The recoil ejection of Ga from the surface of non-crystalline InGaZnO₄ with OH, in reconstructed form (PKA: Ga with 4 Ga–O bonds to the surface, depth from topmost atom: 1.74 Å, E_PKA = 16.41 eV, direction: outward normal, cell: 1.16 nm², temperature: 0 K, one trajectory) was studied in r2SCAN molecular dynamics (remark: a learned potential made the glass), where its restoring force on Ga at 8.04 fs equals 3.07 eV/Å, its restoring force on Ga at 16.53 fs equals 5.02 eV/Å, its restoring force on Ga at 24.02 fs equals 5.83 eV/Å, its restoring force on Ga at 34.52 fs equals 4.44 eV/Å, its restoring force on Ga at 45.02 fs equals 1.92 eV/Å and its restoring force on Ga at 57.02 fs equals 1.99 eV/Å.